Computed values

VSnS2Se2 [#156], under biaxial strain of -1% in the (0001) plane by PBE+D3(BJ) → a 3.513 Å, cell parameter along the c axis 11.86 Å, density ρ 5.131 g/cc, mean nearest-neighbour (NN) spacing 2.511 Å, distance from sulfur to the closest atom in its first coordination shell 2.387 Å, longest S bond length in the first coordination shell 2.547 Å